DFT results

HSE12s gives LaLiZn2Al (Imm2) a calculated Eg of 0.00 eV.
optPBE-vdW gives AgIn2PSe2 (I-4m2) (under biaxial strain of +0.5% in the (001) plane) (remark: without LO-TO splitting) an ω_max(Γ) of 289 cm^-1.